monoclinic O$_5$Ta$_2$ [C2/m, monoclinic], relaxed from C2/m
functional: DFT-PBEsol
min. NN distance for Ta: 1.857 angstrom

M-type LuO$_4$Ta
functional: DFT-PBE
min. NN distance for Ta: 1.880 angstrom

monoclinic O$_4$TaY [C2/m, monoclinic]
functional: DFT-PBE
min. NN distance for Ta: 1.845 angstrom